With Boltzmann equation in r²SCAN, with Cr's mass set to 27, we obtain for orthorhombic chromium(III) vanadate (temperature: 300, mass of: Cr, mass: 27.0) an average phonon linewidth-to-frequency ratio at 300 K from the r2SCAN Boltzmann transport equation with the mass of one element modified of 0.62 %, a relative coherence contribution to the lattice thermal conductivity at 300 K (BTE, r2SCAN, one element's mass changed) of 0.98 %, a 4-phonon to total scattering rate ratio τ_4ph⁻¹/τ_tot⁻¹ for heat-carrying modes with one element's mass rescaled (phonon BTE, r2SCAN, 300 K) of 3.5 % and a phonon MFP at 50% κL accumulation at 300 K from the r2SCAN BTE with the atomic mass of one element modified of 72.7 nm.
With r²SCAN with the gap of HSE06, with independent particles, we obtain for bismuth orthoniobate (BiNbO4) (Pnna) a highest principal refractive index n_max (450 nm) of 2.45.
Calculations on GaSnVO5 (P-1) with r²SCAN+U yield a K0 of 121 GPa.
With r²SCAN+rVV10, we obtain for KCd4P3 (R-3m) a net magnetic moment μ of 0.0 μB per atom.